Zr$_4$BN$_3$ (space group Pm-3m, no. 221) by r²SCAN => bulk modulus 234 GPa
Pt5Te6 (space group R-3m) by r²SCAN+rVV10 => bulk modulus 64 GPa
laitakarite (Bi$_4$Se$_2$S) by r²SCAN+rVV10 => bulk modulus 38 GPa
MnSiP5 (space group P-1) by r²SCAN => bulk modulus 128 GPa